Task: estimate the r2SCAN+rVV10 result for AlN(0001) at θ(F) = 0.75 ML with respect to top-layer Al, with 2.0 × 10¹⁴ HF cm⁻² adsorbed (1.00 nm² cell) (remark: a rebuilt layer, which a real surface needn't reach; from a provisional projection; the polar slab has an unscreened field).
Answer: ICOHP(H-N), mean for added H bonded to 1 N -8.87 eV and mean ICOBI per H–N bond, added H with 1 N neighbors 0.83